Computed values

- In-Ga-Zn oxide (amorphous, 2:1:1 metal atomic ratio), O atom (bonded to 1 In, 1 Ga and 1 Zn; 2.76 Å from the defect) at an O vacancy (charge 0; the missing O was bonded to 1 In and 2 Ga; nearest metals In at 1.5 Å, Ga at 1.7 Å, Ga at 2.8 Å, Zn at 3.2 Å and Zn at 3.3 Å): r²SCAN (remark: not checked against measurements; a learned potential made the glass; with the core hole its sign may differ) initial-state O 1s core-level binding energy shift relative to the O average in the defect-free film 0.23 eV, O 1s BE shift (initial state only, same atom, defective minus pristine) 0.21 eV
- low-density amorphous InGaZnO4 (5.24 g/cm³), O atom (bonded to 2 In and 1 Ga; 2.80 Å from the defect) at interstitial H (charge +1; as a hydroxyl; nearest metals Zn at 2.4 Å, In at 2.6 Å, Zn at 2.6 Å, Zn at 2.8 Å and In at 2.9 Å): r²SCAN (remark: not checked against measurements; a learned potential made the glass; without the cell's charged background, about 0.2 eV higher per unit of positive charge; with the core hole its sign may differ) initial-state O 1s core-level binding energy shift relative to the O average in the defect-free film 0.24 eV, O 1s BE shift (initial state only, same atom, defective minus pristine) 0.12 eV
- In-Ga-Zn oxide (amorphous, 3:1:2 metal atomic ratio), O atom (bonded to 2 In, 1 Ga and 1 Zn; 2.99 Å from the defect) at an O vacancy holding one H (charge -1; as H on metal; the missing O was bonded to 2 In and 1 Ga; nearest metals In at 2.0 Å, In at 2.3 Å, Ga at 2.4 Å, Ga at 3.0 Å and Zn at 3.5 Å): r²SCAN (remark: not checked against measurements; a learned potential made the glass; metals trap two of the electrons, and in HSE06 such forms are almost never as stable as charge +1; without the cell's charged background, about 0.2 eV higher per unit of positive charge; with the core hole its sign may differ) initial-state O 1s core-level binding energy shift relative to the O average in the defect-free film -0.35 eV, O 1s BE shift (initial state only, same atom, defective minus pristine) -0.07 eV
- Ga2O3 in the amorphous state, O atom (bonded to 3 Ga; 3.26 Å from the defect) at an O vacancy (charge 0; the missing O was bonded to 3 Ga; nearest metals Ga at 1.1 Å, Ga at 1.7 Å, Ga at 2.6 Å, Ga at 3.1 Å and Ga at 3.5 Å): r²SCAN (remark: not checked against measurements; a learned potential made the glass; with the core hole its sign may differ) initial-state O 1s core-level binding energy shift relative to the O average in the defect-free film 0.13 eV, O 1s BE shift (initial state only, same atom, defective minus pristine) -0.12 eV